Calculated properties

When ordered Y3Al0.5Ga0.5Se2 in C2/m is calculated with r²SCAN, the shortest Al–neighbor distance in the first coordination shell is 2.931 Å and the longest center-to-vertex distance in the Al coordination polyhedron is 2.961 Å.
When Li2MgSnSe3S in P1 is calculated with PBEsol, the cell volume per atom is 24 Å^3/atom.
We ran r²SCAN on LiLu2RuO6 in P21/c (-0.8% uniaxial strain along [010]) (remark: without LO-TO splitting) and found that its ω_max(Γ) is 690 1/cm.
We ran MACE-MPA-0 (machine-learned potential) on Ba3HfZrTiO9 in P3m1 (remark: doubtful: the cell and its end members may not have kept one structure) and found that its ΔH_mix relative to Ba3HfZr2O9 (P-3m1) and Ba3HfTi2O9 (P-3m1) is 0.898 meV atom⁻¹.
When cadmium carbodiimide in R-3m is calculated with HSE06+BSE, the lowest direct exciton binding energy is 0.414 eV and the n(589 nm) with excitonic effects is 2.134.
When RbCrF6 in R-3 (-3.6% biaxial strain in the (0001) plane, other dimensions held) is calculated with HSEsol (remark: without LO-TO splitting), the ω_max(Γ) is 703 1/cm.
When Ca2PH in P-3m1 is calculated with PET-MAD-S 1.6 (machine-learned potential), the lowest ω_opt(Γ) (< 0 if imaginary) is -299.6 1/cm.
When BaLa2O2 in I4/mmm is calculated with MACE-MPA-0 (machine-learned potential), the elastic stiffness c44 is 8.58 GPa and the Hill-averaged Poisson ratio is 0.286.